1. V3Co2 [C2/c, no. 15]: DFT (PBEsol) theoretical electronic band gap 0.00 eV
2. V7Cr6 [R-3m], +1.5% biaxial strain in the (0001) plane: r2SCAN meta-GGA theoretical electronic band gap 0.00 eV
3. 33R-SiC: EV93 theoretical electronic band gap 2.18 eV; vs experiment: band gap 3.0 eV (33R)
4. C2H6Cl5TaTe [Cmc2_1, no. 36], +1.8% [010]/[001] shear strain: DFT-LDA theoretical electronic band gap 1.74 eV
5. NbGe [Immm, no. 71], -0.75% [100] uniaxial strain: r2SCAN meta-GGA theoretical electronic band gap 0.00 eV
6. MgAgZn2Te4 [Ama2, no. 40]: HSEsol theoretical electronic band gap 0.00 eV
7. ordered In0.75Al0.25P0.5Sb0.5 [P3m1, no. 156], biaxially strained by +1% in the (10-10) plane, cell otherwise fixed: DFT (PBEsol) theoretical electronic band gap 0.00 eV
8. SnWS4 [P-4m2, no. 115], in the TiSnS4 lattice: TPSS theoretical electronic band gap 0.00 eV
9. Ag2InSeS2 [Cc]: WC theoretical electronic band gap 0.00 eV
10. SmNi3B2 [P6/mmm]: PBEsol+DMFT (remark: 4f levels left out) theoretical electronic band gap 0.00 eV
11. BaBi2PdO5 [P4/mbm, no. 127]: DFT (PBEsol) theoretical electronic band gap 1.25 eV
12. CrMoN2 [P4/mmm]: LDA+SOC theoretical electronic band gap 0.00 eV
13. NaGaAs [C2/m, no. 12]: DFT-LDA (remark: doubtful: the gap is so narrow that the bands may be crossed or inverted) theoretical electronic band gap 0.03 eV
14. NaLi2WO4 [I-42m, no. 121]: DFT (PBEsol) theoretical electronic band gap 0.00 eV
15. Fe3Si [Fm-3m]: HSEsol theoretical electronic band gap 0.00 eV; vs experiment: band gap 0 eV (metallic, no gap)
16. C4H5N3O5 [P-1, no. 2]: vdW-DF-cx theoretical electronic band gap 2.62 eV